Simulation summary

r2SCAN meta-GGA predicts that the neutral point defect V<sub>N</sub> (site 6 of 6) in AlIn<sub>2</sub>N<sub>3</sub> (space group P3m1) (36-atom cell) has an average outward movement of the atoms coordinating the defect site of 0.068 angstrom and a largest displacement of a host atom of 0.387 angstrom. DFT (PBEsol) predicts that the neutral point defect Ti<sub>Nb</sub> in Ti<sub>3</sub>NbSi<sub>4</sub> (space group Pmmm) (under +1% of biaxial strain in the (001) plane (on the ordered crystal's own axes), 32-atom cell) has an average outward movement of the atoms coordinating the defect site of -0.025 angstrom and a largest displacement of a host atom of 0.050 angstrom. r2SCAN meta-GGA predicts that the neutral point defect Y<sub>Au</sub> in SnAuY (space group P6<sub>3</sub>mc) (36-atom cell) has an average outward movement of the atoms coordinating the defect site of -0.043 angstrom and a largest displacement of a host atom of 0.200 angstrom. DFT (PBEsol) predicts that a neutral Bi vacancy in BaSrBiCl (space group P4/mmm) (32-atom cell) has an average outward movement of the atoms coordinating the defect site of -0.006 angstrom and a largest displacement of a host atom of 0.048 angstrom. PBE+D3(BJ) predicts that the neutral point defect V<sub>W</sub> (site 3 of 3) in W<sub>3</sub>NbS<sub>4</sub>Se<sub>4</sub> (space group P3m1) (36-atom cell) has an average outward movement of the atoms coordinating the defect site of -0.003 angstrom and a largest displacement of a host atom of 0.153 angstrom. DFT (PBE) gives the neutral point defect V<sub>Ir</sub> in IrWO<sub>6</sub> (space group P4/mmm) (32-atom cell) an average outward movement of the atoms coordinating the defect site of 0.070 angstrom and a largest displacement of a host atom of 0.101 angstrom. DFT (PBEsol) predicts that a neutral Nb-on-Al antisite in Nb3AlC2 (space group P63/mmc) (48-atom cell) has an average outward movement of the atoms coordinating the defect site of 0.017 angstrom and a largest displacement of a host atom of 0.066 angstrom. r2SCAN meta-GGA predicts that the neutral point defect V<sub>Cd</sub> in ordered Mg<sub>0.5</sub>Cd<sub>0.5</sub>S (space group I-42d) (32-atom cell) (remark: doubtful: the cell, or its vacuum, may be too small for this result) has an average outward movement of the atoms coordinating the defect site of 0.356 angstrom and a largest displacement of a host atom of 0.367 angstrom. DFT (PBEsol) gives the neutral point defect Ti<sub>Si</sub> (site 1 of 2) in ordered Hf<sub>0.5</sub>Ti<sub>0.5</sub>SiO<sub>4</sub> (space group I-4m2) (36-atom cell) an average outward movement of the atoms coordinating the defect site of 0.135 angstrom and a largest displacement of a host atom of 0.135 angstrom. DFT (PBE) gives the neutral point defect V<sub>Sn</sub> (site 3 of 3) in ordered Sn<sub>0.25</sub>Si<sub>0.75</sub> (space group R3) (24-atom cell) an average outward movement of the atoms coordinating the defect site of -0.599 angstrom and a largest displacement of a host atom of 1.987 angstrom. DFT (PBE) gives the neutral point defect Li<sub>Al</sub> in AlVLi<sub>2</sub>O<sub>4</sub> (space group P2/m) (32-atom cell) an average outward movement of the atoms coordinating the defect site of 0.144 angstrom and a largest displacement of a host atom of 0.173 angstrom. DFT (PBEsol) predicts that the neutral point defect V<sub>B</sub> (site 2 of 3) in LaB<sub>12</sub>Pb (space group P4/mmm) (28-atom cell) has an average outward movement of the atoms coordinating the defect site of 0.007 angstrom and a largest displacement of a host atom of 0.330 angstrom. PBE+D3(BJ) gives the neutral point defect V<sub>S</sub> (site 2 of 4) in Mo<sub>2</sub>WTaS<sub>8</sub> (space group P-6m2) (36-atom cell) an average outward movement of the atoms coordinating the defect site of 0.007 angstrom and a largest displacement of a host atom of 0.076 angstrom. DFT (PBEsol) gives the neutral point defect V<sub>Fe</sub> in SbFeO<sub>3</sub> (space group R3c) (30-atom cell) an average outward movement of the atoms coordinating the defect site of 0.284 angstrom and a largest displacement of a host atom of 0.687 angstrom. PBE+D3(BJ) gives a neutral Se-on-Sn antisite in HfSnS2Se2 (space group Pm) (24-atom cell) an average outward movement of the atoms coordinating the defect site of -0.019 angstrom and a largest displacement of a host atom of 0.124 angstrom. PBE+D3(BJ) gives the neutral point defect V<sub>W</sub> in ordered Mo<sub>0.5</sub>W<sub>0.5</sub>Se<sub>2</sub> (space group P-6m2) (24-atom cell) an average outward movement of the atoms coordinating the defect site of -0.036 angstrom and a largest displacement of a host atom of 0.054 angstrom. DFT (PBEsol) gives the neutral point defect V<sub>Y</sub> in Sc<sub>3</sub>YO<sub>6</sub> (space group R3) (40-atom cell) an average outward movement of the atoms coordinating the defect site of 0.283 angstrom and a largest displacement of a host atom of 0.334 angstrom. DFT (PBEsol) predicts that the neutral point defect V<sub>As</sub> (site 1 of 4) in In<sub>3</sub>As<sub>2</sub>Sb (space group P3m1) (36-atom cell) has an average outward movement of the atoms coordinating the defect site of -0.364 angstrom and a largest displacement of a host atom of 0.551 angstrom. PBE+D3(BJ) gives the neutral point defect V<sub>S</sub> (site 2 of 2) in WSSe (space group P-6m2) (36-atom cell) an average outward movement of the atoms coordinating the defect site of -0.041 angstrom and a largest displacement of a host atom of 0.042 angstrom. DFT (PBE) gives a neutral Mn vacancy in MnPtSb (space group F-43m) (24-atom cell) an average outward movement of the atoms coordinating the defect site of 0.075 angstrom and a largest displacement of a host atom of 0.075 angstrom. PBE+D3(BJ) predicts that the neutral point defect V<sub>Se</sub> (site 3 of 4) in SnTi<sub>2</sub>TaSe<sub>8</sub> (space group P2/m) (24-atom cell) has an average outward movement of the atoms coordinating the defect site of 0.274 angstrom and a largest displacement of a host atom of 0.322 angstrom. DFT (PBEsol) gives the neutral point defect V<sub>Ba</sub> in TaScBa<sub>2</sub>O<sub>6</sub> (space group P4/mmm) (30-atom cell) an average outward movement of the atoms coordinating the defect site of 0.076 angstrom and a largest displacement of a host atom of 0.122 angstrom. DFT (PBEsol) gives a neutral Pd vacancy in Cs2PdI6 (space group Fm-3m) (36-atom cell) an average outward movement of the atoms coordinating the defect site of 0.380 angstrom and a largest displacement of a host atom of 0.380 angstrom. DFT (PBEsol) gives a neutral Ge vacancy (next to 3 Ge and 1 Si) in Ge5Si (space group Cm) (30-atom cell) an average outward movement of the atoms coordinating the defect site of -0.394 angstrom and a largest displacement of a host atom of 0.509 angstrom.